{"compound": "Na2PtO2", "space_group": "Immm", "system": "+1.2% biaxial strain in the (001) plane", "method": "LDA", "lowest optical phonon at the zone centre (negative if imaginary) [cm⁻¹]": 139.1}
{"compound": "BAl3As4", "space_group": "P-4m2", "method": "PBE", "lowest optical phonon at the zone centre (negative if imaginary) [cm⁻¹]": 76.94}
{"compound": "MnFe2", "space_group": "P-3m1, No. 164", "system": "-1.5% biaxial strain in the (0001) plane", "method": "LDA", "lowest optical phonon at the zone centre (negative if imaginary) [cm⁻¹]": 164.2}
{"compound": "AuMnSi", "space_group": "F-43m", "method": "r2SCAN", "lowest optical phonon at the zone centre (negative if imaginary) [cm⁻¹]": 197.5}
{"compound": "BaTaAu4Al4", "space_group": "P4mm, No. 99", "method": "PET-OMat-S (machine-learned potential)", "lowest optical phonon at the zone centre (negative if imaginary) [cm⁻¹]": 26.19}
{"compound": "B2PN", "space_group": "P-4m2, No. 115", "system": "-2.4% biaxial strain in the (001) plane, other dimensions held", "method": "PET-OMat-S (machine-learned potential)", "lowest optical phonon at the zone centre (negative if imaginary) [cm⁻¹]": 391.0}
{"compound": "HfTaC2", "space_group": "P4/mmm, No. 123", "method": "PBEsol", "lowest optical phonon at the zone centre (negative if imaginary) [cm⁻¹]": 165.1}
{"compound": "KLiBi2O6", "space_group": "R32, No. 155", "method": "PBEsol", "lowest optical phonon at the zone centre (negative if imaginary) [cm⁻¹]": -179.0}
{"compound": "Ba2PdHgO4", "space_group": "P4/mmm", "method": "SevenNet-0 (machine-learned potential)", "lowest optical phonon at the zone centre (negative if imaginary) [cm⁻¹]": 15.70}
{"compound": "Mg2ZnO3", "space_group": "P-3m1, No. 164", "system": "+2% uniaxial strain along [0001]", "method": "PBE", "lowest optical phonon at the zone centre (negative if imaginary) [cm⁻¹]": 121.5, "mean electronic relative permittivity": 3.770, "long-wavelength refractive index (mean over directions)": 1.942, "birefringence (extraordinary less ordinary index)": -0.005}
{"compound": "CsAgO", "space_group": "I4/mmm", "system": "started as I4/mmm", "method": "PBEsol", "lowest optical phonon at the zone centre (negative if imaginary) [cm⁻¹]": 34.33, "mean electronic relative permittivity": 4.013, "long-wavelength refractive index (mean over directions)": 2.003}
{"compound": "Mo2TiNbN4", "space_group": "Pmmm, No. 47", "method": "AM05", "lowest optical phonon at the zone centre (negative if imaginary) [cm⁻¹]": -306.9}
{"compound": "Heusler Ni2ZnGe", "system": "at 1.5 GPa", "method": "PBE", "lowest optical phonon at the zone centre (negative if imaginary) [cm⁻¹]": 139.4}
{"compound": "Sc3NbN4", "space_group": "Pm-3m, No. 221", "method": "r2SCAN", "lowest optical phonon at the zone centre (negative if imaginary) [cm⁻¹]": 223.8}
{"compound": "TaTiB2", "space_group": "R-3m, No. 166", "method": "MACE-MPA-0 (machine-learned potential)", "lowest optical phonon at the zone centre (negative if imaginary) [cm⁻¹]": 205.8}
{"compound": "HfS2", "system": "sheet", "method": "PBE", "lowest optical phonon at the zone centre (negative if imaginary) [cm⁻¹]": 142.5}
{"compound": "Mg4SnSiO8", "space_group": "P2/m, No. 10", "method": "rigid-ion Morse (force field)", "lowest optical phonon at the zone centre (negative if imaginary) [cm⁻¹]": -203.3}
{"compound": "SrCdF4", "space_group": "P4/mmm, No. 123", "method": "PET-MAD-S 1.6 (machine-learned potential)", "lowest optical phonon at the zone centre (negative if imaginary) [cm⁻¹]": 114.1}
{"compound": "Ce2SnO6", "space_group": "P-3m1, No. 164", "method": "BLYP+U", "lowest optical phonon at the zone centre (negative if imaginary) [cm⁻¹]": 86.02}
{"compound": "B2 VRu", "space_group": "Pm-3m, No. 221", "system": "-1% biaxial strain in the (001) plane", "method": "SevenNet-l3i5 (machine-learned potential)", "lowest optical phonon at the zone centre (negative if imaginary) [cm⁻¹]": 54.69}
{"compound": "hcp Hf", "method": "SevenNet-0 (machine-learned potential)", "lowest optical phonon at the zone centre (negative if imaginary) [cm⁻¹]": 35.39}
{"compound": "GaAl2AsSb2", "space_group": "Pm, No. 6", "method": "PBE", "lowest optical phonon at the zone centre (negative if imaginary) [cm⁻¹]": 47.12}
{"compound": "GaAl2Sb3", "space_group": "I-4m2", "method": "LDA", "lowest optical phonon at the zone centre (negative if imaginary) [cm⁻¹]": 56.66}
{"compound": "chalcopyrite MgSiAs2", "method": "r2SCAN", "lowest optical phonon at the zone centre (negative if imaginary) [cm⁻¹]": 85.98}